First-principles data

[MS-PBEl] Pt5SSe8Te (P3m1, #156), neutral V_Pt center (site 5 of 5), 45-atom cell: average DOS within approximately ±0.4 eV of the Fermi level = 0.263 states/eV per atom
[DFT-HSE06] Ba8Au2P2TeSeS2 (Pm, #6): average nearest-neighbor distance around Se (CN = 6) = 3.245 Å, average nearest-neighbor distance around Te (CN = 6) = 3.529 Å
[DFT-HSE06] Cs3ReO5 (Cmcm, #63), neutral V_O center (site 1 of 3), 36-atom cell: average displacement of first-nearest-neighbor atoms away from the defect site = 0.128 Å, max. displacement of host atoms = 0.372 Å
[MS-PBEl] Mg2Ga2Al3 (C2/m, #12), Si_Ga center, 1 in 8 (remark: doubtful: it includes the strain energy of another functional's geometry): substitution energy E_sub = 0.38 eV
[PET-MAD-S 1.6 (machine-learned potential)] SnGe2Si4 (R3m, #160), neutral V_Si center (site 5 of 8), 42-atom cell, from the pure elements (remark: doubtful: a label or description may not fit the structure that was computed): formation energy E_f = 1.34 eV
[DFT-r2SCAN] TaMo15 (Pm-3m, #221), Pb_Mo center (site 2 of 4), 1 in 30: a-axis length = 6.345 Å, mean dopant–neighbour distance over the 8 closest atoms = 2.838 Å, relative change in mean atomic volume = 1.293 %
[vdW-DF3-opt2] SrZn2Al5 (Immm, #71), (010) facet, 14.6 Å film: workfunction = 4.12 eV
[DFT-r2SCAN] BaSr2CaSb2O (I4mm, #107): elastic modulus C33 = 45.87 GPa, elastic modulus C44 = 21.11 GPa, mixing energy relative to BaSr3Sb2O and BaCa3Sb2O in the I4mm structure = 47.96 meV atom⁻¹, Voigt-Reuss-Hill Poisson ratio ν_VRH = 0.231, polycrystalline longitudinal sound velocity = 3.852 km/s, polycrystalline shear wave velocity = 2.278 km/s
[DFT-PBEsol] CaY2Pd (P4/mmm, #123): average DOS within approximately ±0.4 eV of the Fermi level = 1.165 states/eV per atom
[r²SCAN+rVV10] CoAg2Cu (Pmm2), Mn substituting for Cu, 12.5% Mn (remark: doubtful: the cells may be in different spin or electronic states, so their differences needn't come from the stated change): average DOS within approximately ±0.4 eV of the Fermi level = 0.408 states/eV per atom, degree of spin polarisation around E_F = -30.76 %, total magnetization of the cell = 19.53 Bohr magnetons
[DFT-PBEsol] In2GeS (I-42d, #122): V/N = 27.5 Å3/atom
[r²SCAN+rVV10] Mg13Co (C2/m, #12): average DOS within approximately ±0.4 eV of the Fermi level = 0.381 states/eV per atom
[DFT-PBEsol] Sc6ZnGeN8 (P-42m), C substituting for N (next to 1 Ge and 3 Sc), 1 in 16 (remark: doubtful): theoretical largest gap near E_F = 1.242 eV
[DFT-r2SCAN] Ba4NiSbO8 (Cmmm, #65), neutral V_O center (next to 1 Sb), 28-atom cell, from the pure elements: formation energy E_f = 3.81 eV
[PET-MAD-S 1.6 (machine-learned potential)] La2Pd2ZnSn (Pmc21, #26): bulk modulus = 56 GPa
[DFT-HSE06] Mg4Au2Zn (R-3m, #166), neutral V_Au center, 28-atom cell: average DOS within approximately ±0.4 eV of the Fermi level = 0.287 states/eV per atom